Simulation summary

Compound	Case	Theory	Remark	Result
InMe3 adsorbed on hydroxylated wurtzite ZnO(0001), with 5.6 bridging OH per nm²	coverage 0.92 per nm², intact	r2SCAN+rVV10	the slab has an unscreened polarization field; at best metastable, as a reacted form is lower in r2SCAN+rVV10; a bond of the surface opens	shortest bond from adsorbate In to surface O 2.18 Å; largest Δd(In-C) on adsorption 0.067 Å
exchange reaction In(CH$_3$)$_3$(g) + SiH$_2$I$_2$(g) → In(CH$_3$)$_2$I(g) + SiH$_2$ICH$_3$(g)	-	ωB97X-D3(BJ)	-	length of the newly formed In–I bond in the first product 2.66 Å; In-I Mayer BO (bond formed, product 1) 0.98; first product's Hirshfeld charge on indium 0.56 e